{"compound": "Al2PSb", "space_group": "Pmc21", "system": "+2.4% strain applied along the [001] axis", "method": "r²SCAN", "remark": "doubtful", "low-frequency dielectric constant": 11.0}
{"compound": "Zr3AgZn2", "space_group": "P4/mmm", "system": "(001) in-plane biaxial strain of +0.8%", "method": "GGA-PBEsol", "softest optical mode frequency at q = 0 (negative if unstable) [cm^-1]": 80.91}